Calculated properties

| compound | space group | case | measured | theory | remark | result |
|---|---|---|---|---|---|---|
| corundum-type In2O3 | R-3c | (0001) surface, 7.2 Å film | In2O3 (Ia-3): ionisation energy = 8.15 eV | PBEsol+D3(BJ) | - | ionization potential (IP) 7.3 eV |
| 2H-tungsten(IV) selenide | - | neutral Seᵢ, +0.5% biaxial (0001) strain, 24-atom supercell, W-rich conditions | - | LDA | doubtful: it includes the strain energy of another functional's geometry | defect formation enthalpy ΔHf 4.0 eV |
| indium trifluoride | R3̄c, rhombohedral | - | band gap = 8.2 eV | HSEsol | - | calculated energy gap 6.2 eV |
| GaBN₂(112̄0) surface | P3m1, trigonal | 4.3 Å thin film | - | HSE06@PBE | - | calculated lowest direct bandgap 2.768 eV |
| Li2AlGaTe4 | I-4 | - | - | GW (G0W0 from PBE) | - | calculated energy gap 2.7 eV |
| Cd₅S₄Se(100) surface | Imm2, orthorhombic | 8.3 Å thin film | - | r2SCAN | - | ionization potential (IP) 6.2 eV |
| aluminium monoxycarbide(100) surface | Ima2, orthorhombic | 7.9 Å thin film | - | HSE06 | - | calculated energy gap 1.2 eV |
| Si2N2O | Cmc21 | (110) surface, 14.2 Å film | - | r2SCAN | - | average nearest-neighbor distance 1.652 Å; film thickness (nucleus to nucleus) 12.48 Å; minimum atomic pair distance r_min 1.596 Å |